First-principles data

Task: estimate the DFT-PBEsol result for La2Au4HgGe (R-3m).
Answer: density of states within about 0.2 eV of the Fermi level 0.443 states/eV per atom

Q: What does DFT (LDA) give for ZrVN2 (P4/mmm)?
A: The density of states within about 0.2 eV of the Fermi level is 0.731 states/eV per atom, the mean Fermi velocity is 4.599 10⁵ m/s and the largest spin moment on one atom is 0.000 μB.

Task: estimate the DFT-PBEsol result for NaCl-type lanthanum monotelluride.
Answer: density of states within about 0.2 eV of the Fermi level 0.648 states/eV per atom, mean Fermi velocity 6.944 10⁵ m/s, Drude plasma energy (mean over directions) 5.148 eV and resistivity times mean free path, ρλ (mean over directions) 13.56 10⁻¹⁶ Ω m²

Q: What does LAK give for Ta4Ru2N3 (C2/m)?
A: The density of states within about 0.2 eV of the Fermi level is 0.541 states/eV per atom.

Task: estimate the DFT-PBE result for cobalt monoaluminide (R-3m) (under biaxial strain of +1% in the (0001) plane, other dimensions fixed) (remark: doubtful).
Answer: density of states within about 0.2 eV of the Fermi level 0.856 states/eV per atom

As measured, unstrained PrTiO3 (phase not stated) has an ordered moment of 1.35 μB (for Pr, 7 K, neutron diffraction).
Q: What does DFT-PBE give for PrTiO3 (R-3c) (+2% equibiaxial strain in (0001))?
A: The density of states within about 0.2 eV of the Fermi level is 1.339 states/eV per atom, the spin polarisation near the Fermi level is 74.69 %, the largest spin moment on one atom is 2.149 μB, the energy relative to the unstrained cell is 12.69 meV/atom and the mean in-plane stress, positive in tension is 4.746 GPa.

Task: estimate the DFT (LDA) result for NaWO3 (Pm-3m) (remark: doubtful).
Answer: density of states within about 0.2 eV of the Fermi level 0.185 states/eV per atom

Q: What does SCAN give for CoFe (P-6m2)?
A: The density of states within about 0.2 eV of the Fermi level is 1.639 states/eV per atom and the mean Fermi velocity is 2.612 10⁵ m/s.

Q: What does optB88-vdW give for Y2Mg3Ag5 (Amm2)?
A: The density of states within about 0.2 eV of the Fermi level is 0.712 states/eV per atom.

Q: What does DFT-PBEsol give for YAu2Tl (Fm-3m) (P = 1 GPa)?
A: The density of states within about 0.2 eV of the Fermi level is 0.419 states/eV per atom and the mean Fermi velocity is 8.832 10⁵ m/s.

Q: What does DFT-PBE give for ZrTaC2 (R-3m) (-2% uniaxial strain along [0001])?
A: The density of states within about 0.2 eV of the Fermi level is 0.271 states/eV per atom and the mean Fermi velocity is 7.326 10⁵ m/s.

Q: What does PBE+SOC give for CoTiNi2Ge4 (Pm) (+3% equibiaxial strain in (100))?
A: The density of states within about 0.2 eV of the Fermi level is 0.493 states/eV per atom.